Computed values

| formula | space group | case | method | result |
|---|---|---|---|---|
| trigonal ordered Ba$_{0.5}$Sr$_{0.5}$Fe$_2$O$_4$ | P$\bar{3}$1m | gap: HSE06, wavelength: 589, thickness: 200 | r2SCAN+U with independent particles and HSE06's gap | spread of the absorption onset energy E$_{onset}$ between polarisations 0.02 eV; absorption coefficient at 589 nm 0.00 per μm; photovoltaic efficiency limit for an absorber thickness of 200 nm 0.0 %; high-frequency dielectric constant ε$_∞$ in the independent-particle approximation 3.82; Abbe number 22.0 |
| spinel MnFe2O4 | Fd-3m | gap: HSE06, wavelength: 589, thickness: 30 | r2SCAN+U with independent particles and HSE06's gap | spread of the absorption onset energy E$_{onset}$ between polarisations 0.00 eV; absorption coefficient at 589 nm 0.51 per μm; photovoltaic efficiency limit for an absorber thickness of 30 nm 5.1 %; high-frequency dielectric constant ε$_∞$ in the independent-particle approximation 5.34 |
| Ba2HfTiO6 | P4/mmm | gap: HSE06, wavelength: 193, thickness: 500 | r2SCAN with independent particles and HSE06's gap | spread of the absorption onset energy E$_{onset}$ between polarisations 0.06 eV; absorption coefficient at 193 nm 39.59 per μm; photovoltaic efficiency limit for an absorber thickness of 500 nm 0.0 %; high-frequency dielectric constant ε$_∞$ in the independent-particle approximation 4.60; Abbe number 24.8 |
| orthorhombic barium yttrium oxide | Pnma | gap: HSE06, wavelength: 589, thickness: 500 | r2SCAN with independent particles and HSE06's gap | spread of the absorption onset energy E$_{onset}$ between polarisations 0.17 eV; absorption coefficient at 589 nm 0.00 per μm; photovoltaic efficiency limit for an absorber thickness of 500 nm 0.0 %; high-frequency dielectric constant ε$_∞$ in the independent-particle approximation 3.78; Abbe number 42.9 |